DFT results

| formula | space group | case | theory | remark | result |
|---|---|---|---|---|---|
| hafnium(IV) oxide | Pca2_1 | substitutional Sc impurity at the Hf site paired with an O-site vacancy, charge +2, spin 1/2, on the O site with 3 Hf at a mean 2.10 Å, about C1 symmetry, nucleus: O with 2 Hf at 2.06 to 2.18 Å and 1 Sc at 2.09 Å, 2.73 Å from the atom with the most spin | r²SCAN on HSE06 geometries | the electron may be partly the host's own; the sign means little, as η is near 1 | ¹⁷O nuclear quadrupole coupling e²Qq/h -1.06 MHz |
| α-Al2O3 | R-3c | C on Al's site next to La on Al's site, charge 0, spin 1/2, about C1 symmetry, nucleus: O with 3 Al at 1.79 to 1.84 Å, 2.45 Å from the atom with the most spin | r²SCAN on HSE06 geometries | - | ¹⁷O nuclear quadrupole coupling e²Qq/h 3.58 MHz; atomic spin population (Voronoi partitioning) 0.033 electrons |
| hafnium zirconate | Pc | substitutional Al impurity at the Hf site paired with a substitutional Sc impurity at the Hf site, polar orthorhombic phase, Hf and Zr in alternate (001) planes, charge -1, spin 1/2, about C1 symmetry, nucleus: O with 1 Al at 1.91 Å, 1 Zr at 2.33 Å and 1 Sc at 2.58 Å, with the most spin | r²SCAN on HSE06 geometries | this charge is never the stable one | ¹⁷O nuclear quadrupole coupling e²Qq/h -11.5 MHz; atomic spin population (Voronoi partitioning) 0.714 electrons |